Task: estimate the r2SCAN meta-GGA result for Al-for-Si substitution at the (011) twin interface in TiSi2 with the C54 structure (replacing Si at 1.1 Å from the GB plane, one solute per 1.13 nm² of boundary, axes chosen so that a < b < c) (remark: not checked against measurements).
Answer: ΔE_seg from a substitutional site in bulk TiSi2 (negative = attractive) 0.04 eV

Q: What does r2SCAN meta-GGA give for Si-for-Ti substitution at the coherent TiSi2(C54)(001)/O-terminated SiO2(α-quartz)(0001) interface (a single antisite atom per 0.59 nm², 1:1 in-plane cell ratio, misoriented by 0.1°, SiO2 strained -2.9%/-3.4%, shortest axis taken as a and longest as c) (remark: not checked against measurements; an idealized interface, with no sites tried inside the SiO2; the antisite atom relaxes over 1 Å off that site)?
A: The solute segregation energy to the energetically preferred site from a substitutional site in bulk TiSi2 (negative if bound) is -3.47 eV.